DFT results

## trigonal Ca$_3$GeIn$_3$Pd$_2$ (#157), $\mathrm{Ca_{i}}^{0}$ defect, pure-element reservoirs, 27-atom supercell
LDA results
remark: doubtful: it includes the strain energy of another functional's geometry
E$_f$: 1.65 eV

## AuAg14Zn (Amm2), neutral Zn-on-Ag antisite (site 1 of 7), 32-atom cell, from the pure elements
vdW-DF2 results
remark: doubtful: it includes the strain energy of another functional's geometry
E$_f$: -0.28 eV

## ScV4Al8 (I4/mmm), neutral V vacancy, 26-atom cell, from the pure elements
r²SCAN results
E$_f$: 2.12 eV

## trigonal MoSSe$_3$Ta (#156), $\mathrm{V_{Ta}}^{0}$ defect (next to 3 S and 3 Se), pure-element reservoirs, 48-atom supercell
optB88-vdW results
remark: doubtful: it includes the strain energy of another functional's geometry
E$_f$: 4.07 eV

## trigonal S$_3$Se$_2$TeZn$_6$ (#156), $\mathrm{V_{S}}^{0}$ defect (site 2 of 3), pure-element reservoirs, 36-atom supercell
PBEsol+D3(BJ) results
remark: doubtful: it includes the strain energy of another functional's geometry
E$_f$: 4.29 eV

## orthorhombic sodium metatantalate (#63), $\mathrm{V_{O}}^{0}$ defect (site 3 of 3), pure-element reservoirs, 40-atom supercell
SCAN+rVV10 results
remark: doubtful: it includes the strain energy of another functional's geometry
E$_f$: 6.68 eV

## tetragonal AlCu$_3$S$_4$ (#121), $\mathrm{Al_{Cu}}^{0}$ defect (site 1 of 2), pure-element reservoirs, 40-atom supercell
r²SCAN results
E$_f$: -2.65 eV

## In2AlP2As (Cm), neutral Al vacancy (next to 1 As and 3 P), 36-atom cell, from the pure elements
LDA results
remark: doubtful: it includes the strain energy of another functional's geometry
E$_f$: 3.80 eV

## tetragonal GeTi$_2$ (#129), $\mathrm{V_{Ti}}^{0}$ defect (8-fold site), 24-atom cell, Ti-rich growth conditions
HSE06 results
remark: doubtful: it includes the strain energy of another functional's geometry
E$_f$: 1.41 eV

## MgCd2ZnSe4 (P-42m), neutral Mg vacancy, 32-atom cell, from the pure elements
r²SCAN results
E$_f$: 5.24 eV

## hexagonal MgSn$_5$ (#189), $\mathrm{V_{Sn}}^{0}$ defect (next to 2 Mg and 10 Sn), 36-atom cell, Mg-rich growth conditions
HSE06 results
remark: doubtful: it includes the strain energy of another functional's geometry
E$_f$: 0.44 eV

## monoclinic ordered In$_{0.125}$Al$_{0.875}$As$_{0.875}$Sb$_{0.125}$ (#8), $\mathrm{V_{As}}^{0}$ defect (site 7 of 7), pure-element reservoirs, 48-atom supercell
r²SCAN results
remark: doubtful
E$_f$: 4.55 eV

## orthorhombic ordered YSc$_{0.5}$In$_{0.5}$N$_2$ (#65), $\mathrm{V_{In}}^{0}$ defect, pure-element reservoirs, 32-atom supercell
WC results
remark: doubtful: it includes the strain energy of another functional's geometry
E$_f$: 4.30 eV

## monoclinic Mo$_{10}$PSi$_5$ (#5), $\mathrm{V_{Mo}}^{0}$ defect (15-fold site), pure-element reservoirs, 32-atom supercell
PET-OMat-S (machine-learned potential) results
E$_f$: 1.67 eV

## tetragonal BCCoLa (#129), $\mathrm{B_{C}}^{0}$ defect, pure-element reservoirs, 32-atom supercell
PET-OMat-S (machine-learned potential) results
E$_f$: -0.25 eV

## orthorhombic nickel monoboride (#63), $\mathrm{V_{B}}^{0}$ defect, 24-atom cell, B-rich growth conditions
r²SCAN results
E$_f$: 0.19 eV

## HfZr2Pt4Sb4 (I-42m), neutral Sb vacancy (4-fold site), 33-atom cell, from the pure elements
HSE06 results
remark: doubtful: it includes the strain energy of another functional's geometry
E$_f$: 4.55 eV

## tetragonal F$_5$Fr$_2$Zn (#123), $\mathrm{V_{F}}^{0}$ defect (5-fold site), pure-element reservoirs, 32-atom supercell
PBEsol results
E$_f$: 0.45 eV

## trigonal NbS$_5$Se$_3$W$_3$ (#156), $\mathrm{V_{S}}^{0}$ defect (site 2 of 5), pure-element reservoirs, 36-atom supercell
r²SCAN+D3(BJ) results
E$_f$: 3.85 eV

## Ba2ZrTiO6 (Fm-3m), neutral Ti interstitial, 30-atom cell, from the pure elements
r²SCAN results
E$_f$: 4.97 eV

## K2PdF4 (P4/mmm), neutral K vacancy, 28-atom cell, from the pure elements
r²SCAN+D3(BJ) results
remark: doubtful: it includes the strain energy of another functional's geometry
E$_f$: 4.97 eV

## hexagonal AuHf$_4$N$_2$Sn (#187), $\mathrm{Hf_{Sn}}^{0}$ defect, pure-element reservoirs, 32-atom supercell
r²SCAN results
E$_f$: 0.37 eV

## Mg2Pb2SnS5 (R3m), neutral Mg vacancy (site 1 of 2), 30-atom cell, from the pure elements
PET-OMat-S (machine-learned potential) results
E$_f$: 2.97 eV

## rhombohedral NS$_3$Se$_3$Y$_8$ (#166), $\mathrm{V_{S}}^{0}$ defect, pure-element reservoirs, 30-atom supercell
r²SCAN+SOC results
remark: doubtful: it includes the strain energy of another functional's geometry
E$_f$: 4.84 eV